Computed values

Calculations on the reaction Si-Si + NH3 → Si-NH2 + H-Si of one molecule with one Si-Si bond in hydrogenated amorphous silicon carbide (SiC:H) with 42% H (modelled as Si40C44H60) (at one 2.21 Å bond picked as typical, with the attacked Si bonded to 1 H, 2 C and 1 Si, and the leaving Si to 3 C and 1 Si at angles of 88°, 100° and 115° to the bond) with transition-state theory on r2SCAN+rVV10 (remark: not checked against measurements; the glass is a bond-switching model; other bonds change too; the attacked bond doesn't fully break; no tunnelling or back reaction) yield a log10 of the frequency factor in s⁻¹ at 900 °C, zero-point term included of 11.8.
With HSE06 (relaxed in HSE06), we obtain for the O2 interstitial in amorphous In-Zn oxide with a cation ratio of In:Zn = 1:1 (at a site beside a void where it rests at charge 0 as a triplet O2 molecule, with O bonded to Zn at 2.39 Å, and O bonded to Zn at 2.46 Å) (remark: a learned potential made the glass; not checked against measurements, and a related check on crystals missed; one site in one model) an E_CBM - E(0/-) of 0.64 eV.